{"compound": "intergranular diffusion of Bi along the Σ5 (310)[001] symmetrical tilt boundary in fcc Cu", "method": "RPBE", "remark": "the same calculation in r2SCAN missed its lab check", "migration barrier of the pair of substitutional Bi and a vacancy on Cu sites (along [001]) [eV]": 1.64, "migration barrier of the Bi interstitial or interstitialcy (along [001]) [eV]": 1.34, "migration barrier of the Bi interstitial or interstitialcy (along [1-30]) [eV]": 1.49}